First-principles data

- shorted capacitor of polar (Pca21) ZrO2 (001) on Ti-ended TiN(111) and under Mo(110), 8 cation planes thick, rock-salt TiN and bcc Mo strained to fit the film, abrupt single-domain model, polarization counted from cubic fluorite: LDA on r2SCAN+rVV10 geometries (remark: not checked against measurements; a band edge is near the Fermi level in r2SCAN+rVV10, so carriers may spill into the film; electrons in the film probably pin an interface's barrier) difference in average electron barrier height of the two interfaces (polarization up minus down) 0.33 eV
- amorphous Ga-Zn oxide (Ga:Zn = 2:1), O atom (bonded to 2 Ga and 2 Zn; 2.78 Å from the defect) at interstitial H (charge -1; as H on metal; nearest metals Ga at 1.5 Å, Ga at 2.5 Å, Ga at 2.8 Å, Ga at 3.0 Å and Ga at 3.1 Å): HSE06 on r2SCAN geometries (remark: such values missed their lab check; a learned potential made the glass; usually not the lowest form at this charge) oxygen-17 quadrupolar coupling C_Q -4.43 MHz
- fluorinated m-HfO₂(001) with 7.6 bridging F/nm², N atom (bonded to 2 C, and to Hf of the surface) of intact adsorbed pyridine, coverage 0.95 per nm²: r2SCAN ΔSCF on r2SCAN+rVV10 geometries (remark: not checked against measurements; one of several forms of this termination; the surface is metastable, as it has a lower form) N 1s binding energy shift referenced to N bonded to 2 C in gaseous C5H5N 0.99 eV, initial-state part of the N 1s shift (relative to N bonded to 2 C in gaseous pyridine) 2.35 eV, final-state (screening) part of the N 1s shift (relative to N bonded to 2 C in gaseous pyridine) -1.36 eV
- product complex of the gas-phase ligand exchange WOF4 + Al(N(CH3)2)3 → WO(N(CH3)2)F3 + Al(N(CH3)2)2F, singlet: ωB97X-D3(BJ) d(Al–F) for the bond formed by the reaction 1.67 Å, Al-F MBO (bond formed on reaction) 1.11